r²SCAN+rVV10 run on Li4Ce3Se8 (space group R-3m, no. 166) finished: V/N = 26.3 Å³/atom
r²SCAN+rVV10 run on K2PuSnTe4 (space group P2/m, no. 10) finished: band center ε_5s − E_F of occupied Sn states = -6.11 eV, Sn 5p electron count per atom (filled states) = 2.0, Te 5s electron count per atom (filled states) = 1.7, band center ε_5s − E_F of occupied Te states = -10.57 eV, Te 5p electron count per atom (filled states) = 4.6, band center ε_5p − E_F of occupied Te states = -2.00 eV